| Formula | Case | Functional | Remark | Result |
|---|---|---|---|---|
| O interstitial near the amorphous SiO2/amorphous InGaZnO4 interface | interface #1, 4.7 Å into a-InGaZnO4, bonds: In ×1, O ×1, Zn ×1 for charge +2 and Ga ×1, In ×1, Zn ×1 for charge -2 | HSE06 | one site in one model | total spin magnetisation in charge state 0 0.00 μB; O–O bond length, the shortest bond of the O atom, in charge state 0 1.451 angstrom; partial charge of the oxygen atom from intrinsic atomic orbitals, charge state 0 -0.56 e |
| O vacancy with added NH near the interface of SiO2 on the polar faces of 4H-SiC | 0.7 Å into a-SiO2 from interface 2, SiO2/4H-SiC(000-1) (C face) | HSE06 | one site in one model | total spin magnetisation in charge state 0 0.00 μB |
| a Si dangling bond (backed by three Si) with added H near the interface of SiO2 on Si0.75Ge0.25(001) strained to Si | 0.8 Å into the Si0.75Ge0.25 from interface 2 | HSE06 | one site in one model | total spin magnetisation in charge state 0 0.00 μB |
| an O vacancy with added N near the interface of amorphous Al2O3 on ZnO(11-20) | 0.5 Å into the ZnO from interface 1 | HSE06 | one site in one model; the defect moves or rebonds away from this site; its depth differs with its charge | total spin magnetisation in charge state +4 1 μB; N–O bond length, the shortest bond of the N atom, in charge state +4 1.332 angstrom; partial charge of the nitrogen atom from intrinsic atomic orbitals, charge state +4 -0.07 e; largest Hirshfeld atomic magnetic moment, on N, in charge state +4 0.56 μB |
| near-interface Si vacancy, HfO2/SiO2 on (001) Si | in Si, 3.0 Å from interface 1 (upper Si(001) face in contact with SiO2), site coordinated by 4 Si | HSE06 | one site in one model | total spin magnetisation in charge state -2 0.00 μB; minimum silicon–silicon separation across the vacancy in the -2 charge state 2.57 angstrom |
| an N vacancy with added F near the interface of Si3N4 on the polar faces of GaN | 6.0 Å into the GaN from interface 2, the N face, (000-1), of GaN against Si3N4 | HSE06 | one site in one model | total spin magnetisation in charge state +1 1 μB; F–Ga bond length, the shortest bond of the F atom, in charge state +1 2.035 angstrom; partial charge of the fluorine atom from intrinsic atomic orbitals, charge state +1 -0.42 e; largest Hirshfeld atomic magnetic moment, on Ga, in charge state +1 0.34 μB |
| regular Sn-Al bond with added F near the interface of amorphous Al2O3 on SnO(001) | depth in SnO = 0.7 Å, relative to interface 1 | HSE06+D3(BJ) | one site in one model | total spin magnetisation in charge state +1 0.00 μB; F–Al bond length, the shortest bond of the F atom, in charge state +1 1.747 angstrom; partial charge of the fluorine atom from intrinsic atomic orbitals, charge state +1 -0.50 e |
| In_Hf defect near the interface between amorphous HfO2 and the amorphous In3GaZn2O8 beneath it | z = 2.1 Å into a-HfO2 (z = 0 at interface 1), bonding neighbors: 8 O | HSE06 | one site in one model | total spin magnetisation in charge state 0 1 μB; In–O bond length, the shortest bond of the In atom, in charge state 0 2.019 angstrom; partial charge of the indium atom from intrinsic atomic orbitals, charge state 0 1.12 e; largest Hirshfeld atomic magnetic moment, on O, in charge state 0 0.81 μB |